Task: estimate the LAK on r2SCAN geometries result for an O atom (bonded to 1 In, 1 Ga and 1 Zn; 3.55 Å from the defect) at an O vacancy (charge 0; the missing O was bonded to 1 In, 2 Ga and 1 Zn; nearest metals In at 1.2 Å, Ga at 1.7 Å, Ga at 2.3 Å, Zn at 2.6 Å and In at 3.6 Å) in amorphous InGaZnO4 (cooled at 270 K/ps) (remark: such values missed their lab check; a learned potential made the glass).
Answer: ¹⁷O quadrupolar coupling constant C_Q 4.28 MHz